Calculations on H2_ads → 2 H_ads on Mo(321) (N(CH3)2 precoverage = 3.6 nm⁻²) (A = 1.11 nm²) with rev-vdW-DF2 yield a d(H–H) at the saddle point for the bond being cleaved of 1.09 Å, an absolute value of the transition-state imaginary frequency, frozen slab of 794 cm^-1 and a net adsorbate charge at the transition state from Bader analysis of -0.37 e.